We ran DD-r²SCAN on Re on Si's site in β-Si3N4 (space group P63/m) (in its lowest form at each charge) (remark: the supercell may bias an open shell's anisotropy; not checked against measurements) and found that its lowest eigenvalue of the elastic dipole tensor in charge state 0 (positive for lattice expansion) is 5.3 eV, its middle principal value of the elastic dipole tensor P_ij at q = 0 (positive = expands the crystal) is 15.8 eV and its maximum eigenvalue of the elastic dipole tensor P_ij for q = 0 (positive = expansive) is 19.2 eV.

We ran DFT (PBEsol) on the surface step with line direction [011] on the (100) plane of cubic TiN (space group Fm-3m, #225) (single-height unreconstructed steps separated by 13.4 Å terraces on (9 -1 1), edge termination ranked second in stability by PBEsol at the centre of the chemical potential window, lowest coordination number 3 on Ti, 0.5 N atoms missing per period with respect to bulk and terraces, averaged over N sites having 5 neighbours out to 2.53 Å) and found that its atomic shift from the bulk-truncated position perpendicular to the vicinal plane (positive toward the vacuum) is 0.05 angstrom and its mean bond strain with respect to the bulk crystal is -0.1 %.

When the gas-phase ion-pair formation e⁻ + SnEt4 → SnEt3⁺ + C2H5⁻ + e⁻ is calculated with ωB97M-V//ωB97X-D3(BJ) (remark: not checked against measurements), the thermodynamic threshold (T = 0 K) is 9.12 eV.

When F trapped at a vacancy of Al in Al3Sc (space group Pm-3m) is calculated with PBEsol on rescaled r²SCAN geometries (remark: not checked against measurements), the common logarithm of the vacancy content per matrix atom that puts half of the F in F–vacancy complexes at 100 °C is -16.7, the common logarithm of the vacancy content per matrix atom that puts half of the F in F–vacancy complexes at 400 °C is -9.5 and the common logarithm of the vacancy content per matrix atom that puts half of the F in F–vacancy complexes at 800 °C is -6.1.

When the reaction Ru(chd)(CO)2* + H2 → RuH(CO)2(chd·H)* (and then RuC8H10O2 leaves to the gas) on methylated amorphous SiO2 (a model of SiOCH), with 2.8 Si-CH3 and 1.4 OH per nm², carrying the product of Ru(chd)(CO)3 → Ru(chd)(CO)2* + CO (1.45 nm² cell) is calculated with HSE06-D3(BJ)//r²SCAN+rVV10 (remark: not checked against measurements; one patch of a glass that a learned potential made; the slab may have a lower form), the E_a from the adsorbed state is 0.35 eV, the transition-state energy relative to the separated reactants is 0.24 eV, the largest step barrier relative to a minimum on the path is 0.68 eV, the energy of the adsorbed products relative to the separated reactants is -0.69 eV, the overall reaction energy, separated reactants to separated products is 0.04 eV and the E_des of the gaseous product is 0.73 eV.

We ran HSE06 ΔSCF on r²SCAN+rVV10 geometries on a C atom (bonded to 2 F, and to O and Ga of the surface) of intact adsorbed CF2 on bare amorphous InGaZnO4 (coverage 0.86 per nm²) (remark: not checked against measurements; one small patch, and a learned potential made the glass; at best metastable, as a reacted form is lower; a bond of the surface opens) and found that its C 1s CLS relative to C coordinated to 2 F in an isolated CF2 molecule is -3.41 eV.

When a lone Si ad-atom on Cu(100) is calculated with RPBE (remark: the same calculation in r2SCAN+rVV10 missed its lab check on barriers), the E_d (hopping, easiest direction) is 0.868 eV and the E_a (exchange mechanism, adatom with surface atom) is 0.494 eV.

When (dimethylamino)trimethylsilane adsorbed on Si(110), with one H on each top Si atom (1.25 nm² cell) is calculated with transition-state theory on rev-vdW-DF2//r²SCAN+rVV10 (remark: not checked against measurements), the common logarithm of k_des in s⁻¹ for the molecularly adsorbed species leaving intact at 150 °C is 12.8.

We ran HSE06 on r²SCAN geometries on a Ga atom (bonded to 4 O; 3.64 Å from the defect) at interstitial H (charge +1; as a hydroxyl; nearest metals Ga at 2.3 Å, Zn at 2.4 Å, Zn at 2.7 Å, Zn at 2.7 Å and Ga at 3.2 Å) in amorphous In-Ga-Zn oxide (In:Ga:Zn = 1:3:2) (remark: such values missed their lab check; a learned potential made the glass) and found that its C_Q(⁷¹Ga) is 21.7 MHz.

We ran r²SCAN+rVV10 on a free-standing (001) slab of antipolar orthorhombic (Pbca) ZrO2 with 6 cation layers (hkl in the 10.1 × 5.3 × 5.1 Å cell setting, 5 H2O/53 Å² adsorbed on each face) (remark: not checked against measurements; some molecules are loosely bound and turn easily; sensitive to the arrangement of H) and found that its average metal–oxygen bond distance for O bonded to 3 cations on the side with the higher vacuum level is 2.11 angstrom, its ⟨q_Bader⟩ of O bound to 3 cations at the higher-E_vac surface is -1.33 e, its average cation–OH bond length for OH coordinated to 1 cation on the higher-vacuum-level face is 2.12 angstrom, its avg. Bader charge of 1-fold cation-coordinated OH on the slab face with higher E_vac is -0.69 e, its average bond length d of OH with 2 cation neighbors on the higher-vacuum-level side is 2.17 angstrom and its average Bader charge of OH bonded to 2 cations on the surface with the higher vacuum level is -0.68 e.

When 4H-SiC (space group P6₃mc) in which Ge replaces 2.08% of the Si atoms (1.0×10²¹ cm⁻³) (uncharged dopants in a regular array, each on a hexagonal site next to 4 carbon atoms, r2SCAN lattice as before doping, 3m symmetry at the dopant, SOC ignored) is calculated with r2SCAN meta-GGA (remark: the same calculation in HSE06 missed its lab check; another form is close in energy, and other methods may prefer it), the calculated change in the gap between the host-like VBM and CBM on doping is 0.012 eV.

We ran r²SCAN+rVV10 on a lone Sr atom on a free-standing graphene membrane with a divacancy, 4 of its perimeter carbon atoms being replaced by N (remark: this method missed its lab check) and found that its −ΔE_ads at the most stable site, relative to the free atom is 6.09 eV, its E_TS − E_free atom for penetration through the sheet is -2.29 eV, its relative energy of the deepest site (zero: Sr atom in its bulk) is -4.11 eV, its formation energy of the pass-through transition state, referenced to bulk Sr is -0.31 eV, its energy at the global minimum site vs. adatom on the pristine sheet is -4.84 eV and its energy at the top of the pass-through path measured from the adatom state on the pristine monolayer is -1.04 eV.

When the product complex for the gas-phase silylation reaction ZrCl4 + SiHCl3 → Zr(SiCl3)Cl3 + HCl (singlet state) is calculated with PBE0-D3(BJ)//ωB97X-D3(BJ) (remark: not checked against measurements), the relative enthalpy ΔH at 298 K (isolated reactants taken as zero) is 149.0 kJ/mol.

We ran B2GP-PLYP-D3(BJ)//ωB97X-D3(BJ) on gaseous Mo(MeCp)(CO)2(NO) (name: dicarbonyl(methylcyclopentadienyl)(nitrosyl)molybdenum) (remark: not checked against measurements; the double hybrid and the other functionals disagree; spin-contaminated) and found that its IE_v is 8.44 eV and its ionization energy (adiabatic) is 8.26 eV.

We ran r²SCAN+rVV10 on the reaction Si-C + NH3 → Si-NH2 + H-C of one molecule with one Si-C bond in non-crystalline SiCN hydrogenated to 21 at.% H (cell formula Si46N32C26H28) (bare network before the molecule enters, at one typical 1.88 Å bond between the target Si center with 2 N and 2 C ligands and a leaving C connected to 1 H and 3 Si at 109, 114 and 116 degrees to that bond) (remark: the glass is a bond-switching model) and found that its Bader charge on the attacked Si atom is 2.86 e and its Bader charge on the leaving C atom is -1.90 e.

We ran ωB97X-D3(BJ) on gaseous HfOCl2⁻ (doublet, anion of: dichlorooxohafnium) and found that its Hf Hirshfeld charge is 0.29 e, its O Hirshfeld charge is -0.58 e, its q_Hirshfeld per Cl atom is -0.35 e, its Hirshfeld ρ_s(Hf) is 0.94, its Hirshfeld ρ_s(O) is 0.00 and its Hirshfeld spin population on each Cl atom is 0.03.